DFT results

bixbyite In2O3 in Ia-3, Al on In's site next to Mo on In's site, charge +1, spin 1, on the In site with 6 O at a mean 2.18 Å and the In site with 6 O at a mean 2.19 Å, about C1 symmetry, nucleus: In with 6 O at 2.13 to 2.26 Å, 3.39 Å from the atom with the most spin
functional: HSE06 hybrid DFT
quadrupole coupling eQVzz/h of ¹¹⁵In: 134 MHz
field-gradient asymmetry η: 0.76
net spin on the atom (in its Voronoi cell): 0.009 electrons
net s spin on the atom (in its PAW sphere): 0.008 electrons
net p spin on the atom (in its PAW sphere): 0.003 electrons